Sc₄CS₃ in Pnnm, orthorhombic was studied in r2SCAN meta-GGA, where its enthalpy of formation equals -1.87 eV atom⁻¹.
Within r2SCAN+rVV10, the (210) surface of BO in Pnnm is found to have a γ_surf of 0.31 J m-2.